{"compound": "amorphous In-Ga-Zn oxide (In:Ga:Zn = 1:3:2)", "system": "14 O atoms (those within 4 Å of the defect) at an O vacancy holding one H (charge +1; as H on metal; the missing O was bonded to 1 Ga and 3 Zn; nearest metals Ga at 1.7 Å, Zn at 2.1 Å, Zn at 2.1 Å, Zn at 2.3 Å and Ga at 3.0 Å)", "method": "r2SCAN meta-GGA", "remark": "not checked against measurements; a learned potential made the glass; without the cell's charged background, about 0.2 eV higher per unit of positive charge", "initial-state contribution to the mean oxygen 1s binding-energy shift from the same atoms in the absence of the defect [eV]": 0.23}
{"compound": "Ta4N3", "space_group": "I4/mmm", "system": "Ni replacing N (NiN), ordered phase, most stable inequivalent site, chemical-potential limits set by the elemental phases or by vacancies forming spontaneously, no other compounds considered", "method": "PBEsol on r2SCAN geometries", "remark": "not checked against measurements", "dissolution energy of Ni from bulk Ni (Ta-rich) [eV]": 2.70, "dissolution energy of Ni from bulk Ni (N-rich) [eV]": 4.04}
{"compound": "amorphous InGaZnO4 cooled from the melt at 3 K/ps", "system": "Ga atom (bonded to 4 O; 3.51 Å from the defect) at an O vacancy (charge 0; the missing O was bonded to 2 In and 1 Zn; nearest metals In at 1.8 Å, In at 1.9 Å, Zn at 2.0 Å, Ga at 3.0 Å and Zn at 3.4 Å)", "method": "LAK on r2SCAN geometries", "remark": "such values missed their lab check; a learned potential made the glass", "⁷¹Ga QCC (C_Q) [MHz]": -23.9}
{"compound": "dissociative ionization of gaseous BaO by electron impact to give Ba + O⁺ + 2 e⁻", "method": "ωB97M-V//ωB97X-D3(BJ)", "remark": "not checked against measurements", "thermochemical onset at 0 K [eV]": 19.33}